1,3-dimethylimidazol-2-ylidene adsorbed on amorphous SiO2 with 4.1 F per nm², non-dissociative adsorption, θ = 0.69 nm⁻² by RPBE-D3//r2SCAN+rVV10 (remark: not checked against measurements; one small patch, and a learned potential made the glass; the surface is metastable, as it has a lower form) → E_slab+ads − E_slab − E_ads,free -1.33 eV